Computed values

formula	case	theory	result
gaseous Mg(SH)2	name: bis(sulfanyl)magnesium	ωB97M-V//ωB97X-D3(BJ)	S 3p weight in the hole orbital created by vertical ionization 98 %; rms radius of the hole orbital for vertical ionization 1.6 angstrom
gaseous AlCl2(SMe)	name: dichloro(methanethiolato)aluminium	ωB97M-V//ωB97X-D3(BJ)	S 3p weight in the hole orbital created by vertical ionization 85 %; H 1s weight in the hole orbital created by vertical ionization 5 %; Al 3p weight in the hole orbital created by vertical ionization 4 %; rms radius of the hole orbital for vertical ionization 1.5 angstrom